Q: What does HSE06 give for a neutral selenium vacancy defect (v_Se) (next to 2 Au, 2 Ba and 2 Gd) in barium gadolinium gold selenide BaGdAuSe₃ [No. 63] (36-atom cell)?
A: The total spin magnetic moment of the cell is 42 μ_B and the highest spin moment of any atom is 6.874 μ_B.

Q: What does r2SCAN give for a neutral zinc vacancy defect (v_Zn) (site 3 of 5) in MgZn₅S₂Se₄ [No. 8] (24-atom cell) (remark: doubtful: the moment doesn't fit the electron count, so bands are partly filled on this k-mesh)?
A: The total spin magnetic moment of the cell is 1.462 μ_B and the highest spin moment of any atom is 0.234 μ_B.

Task: estimate the mBEEF result for a neutral Zn vacancy (6-fold site) in MgZn3Sn2O8 [C2/m] (28-atom cell).
Answer: total spin magnetic moment of the cell 2 μ_B and highest spin moment of any atom 0.229 μ_B

Q: What does r2SCAN+rVV10 give for a neutral native ruthenium interstitial (Ruᵢ) in hexagonal perovskite Ba₃LaRu₂O₉ (30-atom cell)?
A: The total spin magnetic moment of the cell is 6 μ_B and the highest spin moment of any atom is 0.948 μ_B.